CoIr in Pmmn / DFT-r2SCAN / formation energy 0.03 eV/atom
C15H15NO2 in #2 / r²SCAN+rVV10 / formation energy -0.16 eV/atom
SiH3F (monofluorosilane) in #14 / r²SCAN+rVV10 / formation energy -0.82 eV/atom
TiMn12 in #115 / DFT-r2SCAN / formation energy 0.07 eV/atom
PtGa5 in #140 / DFT-r2SCAN / formation energy -0.30 eV/atom
LaVO2(IO3)4·H2O in #4 / DFT-r2SCAN / formation energy -1.15 eV/atom
K2Na3H5 in #12 / DFT-r2SCAN / formation energy -0.27 eV/atom
Ca2Au6Sn in #164 / DFT-r2SCAN / formation energy -0.57 eV/atom
VRu2Ir in #38 / DFT-r2SCAN / formation energy -0.29 eV/atom
Ca3Ni7Cu2 in #166 / DFT-r2SCAN / formation energy -0.12 eV/atom
Ta4BTe4 in #55 / r²SCAN+rVV10 / formation energy -0.51 eV/atom
Np3P4 in #220 / DFT-r2SCAN / formation energy -1.24 eV/atom
Cs3AuHF in #11 / r²SCAN+rVV10 / formation energy -1.12 eV/atom
Y2SnS in #160 / DFT-r2SCAN / formation energy -1.45 eV/atom
Cu7Zn4Ga in P-1 / DFT-r2SCAN / formation energy -0.09 eV/atom
MgHfZrPd in #99 / DFT-r2SCAN / formation energy -0.41 eV/atom
Ac5Nb2O12 in C2/m / DFT-r2SCAN / formation energy -3.48 eV/atom
C19H13BF2N2O2 in #9 / r²SCAN+rVV10 / formation energy -0.30 eV/atom
Y3Mg3Ir2Ag in #189 / DFT-r2SCAN / formation energy -0.56 eV/atom
InRhTeO6 in #163 / DFT-r2SCAN / formation energy -1.29 eV/atom
CsTbTe4 in #125 / r²SCAN+rVV10 / formation energy -1.14 eV/atom
Fr3Sb in #225 / r²SCAN+rVV10 / formation energy -0.49 eV/atom
Hf5MnSn2 in #140 / DFT-r2SCAN / formation energy -0.34 eV/atom
RbK2BN2 in #139 / DFT-r2SCAN / formation energy -0.53 eV/atom